| formula | system | theory | remark | log10 of the ratio of the uptake rate on Ru(0001) to that on HfO$_{2}$ at 150 °C | log10 of the ratio of the uptake rate on Ru(0001) to that on HfO$_{2}$ at 250 °C | log10 of the ratio of the uptake rate on Ru(0001) to that on HfO$_{2}$ at 350 °C |
|---|---|---|---|---|---|---|
| bare ruthenium(0001) versus amorphous HfO$_{2}$, OH coverage 6.7 nm⁻² | initial uptake of (cyclopentadienyl)tris(dimethylamido)hafnium after the inhibitor thiophene (100 Pa; a full layer wherever it stays), precursor at 10 Pa | transition-state theory on optB88-vdW//r2SCAN+rVV10 (no better than guessing on published processes) | r2SCAN+rVV10 missed its lab check on sticking probabilities; first steps on ideal surfaces, not a film's selectivity; one patch of a glass that a learned potential made; this approach missed its lab check on selectivity; uptake on Ru(0001) is rough | -6.8 | -7.6 | -8.2 |